ζ-niobium pentoxide, Bi replacing Nb by r2SCAN (remark: this charge state isn't settled) => Q<sub>Bader</sub>(Bi), q = +2 2.65 e
zinc-blende boron phosphide, Bi replacing P by r2SCAN => Q<sub>Bader</sub>(Bi), q = 0 0.38 e